Computed values

crystal; space group; functional; result
Ca3Pd3Sn; Cmcm; r2SCAN; states at Fermi level with spin-orbit coupling 0.51 per eV per atom
C16H14BN6Tl; P2_1; r2SCAN+rVV10; "hole mass (along b) 6.7 m_e; hole mass (along c) 25 m_e; hole mass (normal to the bc plane) 46 m_e"
AuGeSr2; P2_1/m; r2SCAN; formation energy -0.71 eV per atom
Cl8H2PuRb; P-1; r2SCAN+rVV10; magnetisation 0.10 T
Cd2UF8; I-42m; r2SCAN+U; "nearest neighbours (Cd–F) 2.17 Å; nearest neighbours (U–F) 2.18 Å"
CaGe3S4; Cmcm; r2SCAN shifted to the HSE06 gap; "calculated onset above band gap 0.06 eV; onset of direct absorption at 10 per μm 1.91 eV; direct absorption at 589 nm 19 per μm; efficiency of an ideal solar cell 0.5 μm thick by direct absorption 29.5 %"
LaMg3In2; C2/m; r2SCAN; resistivity times mean free path along worst axis 60.1 ×10⁻¹⁶ Ω m²
Ir3MgNb2Sb3; Cc; HSE06; calculated band gap 1.25 eV
B2 TmMg; Pm-3m; r2SCAN; states at the Fermi level 1.10 per eV per atom
CoInLa2Sn; P4/mmm; r2SCAN; "plasma frequency 3.39 eV; rms Fermi velocity 4.37 ×10⁵ m/s; resistivity times mean free path 20.2 ×10⁻¹⁶ Ω m²; lowest plasma frequency 2.53 eV; highest plasma frequency 3.75 eV; resistivity times mean free path along best axis 17.2 ×10⁻¹⁶ Ω m²"
GaIr2Nb; I4/mmm; r2SCAN; "interband ε2 (3 eV) 28; interband ε2 (5 eV) 13"
CoFe2Mn; I4/mmm; r2SCAN; "mean Bader charge (Mn) 0.43 e; mean Bader charge (Fe) -0.01 e; mean Bader charge (Co) -0.41 e"